Calculated properties

r²SCAN+rVV10 run on zero-bias MIM junction of FE Hf0.5Zr0.5O2(001) (Pca2_1) with W(110) on both sides, 8 cation planes thick, ordered alloy, bcc W strained to fit the film, abrupt single-domain model, polarization counted from cubic fluorite, with Sr in place of all the outermost cations and 1 O removed for each outermost cation at its top interface, polarized away from the top interface (remark: not checked against measurements) finished: change in electron barrier height at the top interface relative to the stoichiometric interface = -0.54 eV
PBEsol on r²SCAN+rVV10 geometries run on zero-bias MIM junction of FE HfO2(001) (Pca2_1) with W(110) on both sides, 8 cation planes thick, bcc W strained to fit the film, abrupt single-domain model, polarization counted from cubic fluorite, with 1 O removed for each outermost cation at its top interface, polarized toward the top interface (remark: not checked against measurements) finished: change in electron barrier height at the top interface relative to the stoichiometric interface = -1.47 eV
TASK on r²SCAN+rVV10 geometries run on zero-bias MIM junction of FE ZrO2(001) (Pca2_1) with W(110) on both sides, 8 cation planes thick, bcc W strained to fit the film, abrupt single-domain model, polarization counted from cubic fluorite, with 1/2 N added for each outermost cation at its top interface, polarized toward the top interface (remark: not checked against measurements) finished: change in electron barrier height at the top interface relative to the stoichiometric interface = -0.50 eV
TASK on r²SCAN+rVV10 geometries run on shorted Hf0.5Zr0.5O2-based FeCAP (Pca21 phase, (111) orientation) with Pt(111) electrodes, 6 cation planes thick, ordered alloy, fcc Pt strained to fit the film, abrupt single-domain model, polarization counted from cubic fluorite, with 1/2 O added and 1/2 H added for each outermost cation at its top interface, polarized away from the top interface (remark: not checked against measurements; an electrode reconstructed; an electrode reconstructed in the reference capacitor) finished: change in electron barrier height at the top interface relative to the stoichiometric interface = 0.62 eV
PBEsol on r²SCAN+rVV10 geometries run on polar Pca2_1 Hf0.5Zr0.5O2(001) slab between two RuAl(110) electrodes held at the same potential, 8 cation planes thick, ordered, RuAl in the CsCl structure strained to the film, abrupt single-domain, cubic fluorite reference for P, 1/2 F excess per outermost cation at the top interface, P oriented away from the top interface (remark: not checked against measurements) finished: change in electron barrier height at the top interface relative to the stoichiometric interface = -0.06 eV
LDA on r²SCAN+rVV10 geometries run on a shorted capacitor of polar (Pca21) ZrO2 (001) between Ti-ended TiN(111) electrodes, 8 cation planes thick, rock-salt TiN strained to fit the film, abrupt single-domain model, polarization counted from cubic fluorite, with 1/2 O removed for each outermost cation at its top interface, polarized toward the top interface (remark: not checked against measurements; a band edge is near the Fermi level in r2SCAN+rVV10, so carriers may spill into the film; electrons in the film probably pin an interface's barrier; a band edge is near the Fermi level in r2SCAN+rVV10, so carriers may spill into the film in the reference capacitor; electrons in the film probably pin an interface's barrier in the reference capacitor) finished: change in electron barrier height at the top interface relative to the stoichiometric interface = -0.02 eV
TASK on r²SCAN+rVV10 geometries run on zero-bias MIM junction of FE ZrO2(111) (Pca2_1) with Ru(0001) on both sides, 6 cation planes thick, hcp Ru strained to fit the film, abrupt single-domain model, polarization counted from cubic fluorite, with 1/2 O removed and 1/2 F added for each outermost cation at its top interface, polarized toward the top interface (remark: not checked against measurements) finished: change in electron barrier height at the top interface relative to the stoichiometric interface = -0.12 eV
PBEsol on r²SCAN+rVV10 geometries run on orthorhombic (Pca2_1) Hf0.5Zr0.5O2(001) ferroelectric capacitor with Ti-terminated TiN(111) electrodes at zero bias, 8 cation planes thick, ordered alloy, rock-salt TiN strained to fit the film, abrupt single-domain model, polarization counted from cubic fluorite, with 1/2 O removed and 1/2 F added for each outermost cation at its top interface, polarized toward the top interface (remark: not checked against measurements; the reference film became distorted at an interface) finished: change in electron barrier height at the top interface relative to the stoichiometric interface = 0.35 eV
RPBE on r²SCAN+rVV10 geometries run on orthorhombic (Pca2_1) Hf0.5Zr0.5O2(001) ferroelectric capacitor with O-terminated RuO2(100) electrodes at zero bias, 8 cation planes thick, ordered alloy, rutile RuO2 strained to fit the film, abrupt single-domain model, polarization counted from cubic fluorite, with 1/2 O removed and 1/2 F added for each outermost cation at its top interface, polarized toward the top interface (remark: not checked against measurements; an electrode reconstructed; sensitive to spin in the reference capacitor; the reference film became distorted at an interface) finished: change in electron barrier height at the top interface relative to the stoichiometric interface = 0.07 eV
TASK on r²SCAN+rVV10 geometries run on zero-bias MIM junction of FE HfO2(001) (Pca2_1) with Mo(110) on both sides, 8 cation planes thick, bcc Mo strained to fit the film, abrupt single-domain model, polarization counted from cubic fluorite, with 1/2 O added for each outermost cation at its top interface, polarized away from the top interface (remark: not checked against measurements) finished: change in electron barrier height at the top interface relative to the stoichiometric interface = -0.16 eV
r²SCAN+rVV10 run on Mo(110)/wz-Al0.67Sc0.33N(0001)/Mo(110) heterostructure under short-circuit conditions, 8 cation planes thick, ordered alloy with zigzag chains of the rarer cation, bcc Mo strained to fit the film, single domain, with 1/3 O added for each outermost cation at its top interface, polarized toward the top interface (remark: not checked against measurements; an interface reacted) finished: change in electron barrier height at the top interface relative to the stoichiometric interface = -0.18 eV
LDA on r²SCAN+rVV10 geometries run on W(110)/wz-Al0.67Sc0.33N(0001)/W(110) heterostructure under short-circuit conditions, 8 cation planes thick, ordered alloy with zigzag chains of the rarer cation, bcc W strained to fit the film, abrupt single-domain model, with 2/3 N added for each outermost cation at its top interface, polarized toward the top interface (remark: not checked against measurements) finished: change in electron barrier height at the top interface relative to the stoichiometric interface = 0.48 eV